[DFT (r2SCAN)] Yb₂Ga (Pnma): calculated band gap with spin-orbit coupling = 0.00 eV
[DFT (r2SCAN)] Y₂Au₂Zn (P4/mbm): calculated band gap with spin-orbit coupling = 0.00 eV
[DFT (r2SCAN)] La₂Au₅Zn₅ (Pmmm): calculated band gap with spin-orbit coupling = 0.00 eV
[DFT (r2SCAN)] Sc₃Sn₂ (P4/mbm): calculated band gap with spin-orbit coupling = 0.00 eV
[DFT (r2SCAN)] BaAuGa3 (I4mm): calculated band gap with spin-orbit coupling = 0.00 eV
[hybrid DFT (HSE06)] LuBiO2 (R-3m): calculated band gap with spin-orbit coupling = 0.00 eV
[DFT (r2SCAN)] MnCoPtAl (F4̄3m): calculated band gap with spin-orbit coupling = 0.00 eV
[DFT (r2SCAN)] Ca₃Pt₂In₂ (Pbcm): calculated band gap with spin-orbit coupling = 0.00 eV